Simulation summary

According to r²SCAN+rVV10, the (211) surface of MgSnAsP [I2_12_12_1] has a surface energy σ of 0.90 J m⁻².
At the r2SCAN meta-GGA level, MgHf3N4 [P63/mmc] (wavelength: 633, thickness: 10) shows a minimum plasma frequency over polarization directions of 1.63 eV, a ratio of the second-largest to the largest principal plasma energy of 1, a reflectivity at 633 nm of 59 %, a quasi-static Q_LSPR (−ε1/ε2) at 633 nm of 0.00, a L* of 82 and a CIELAB a* of -3.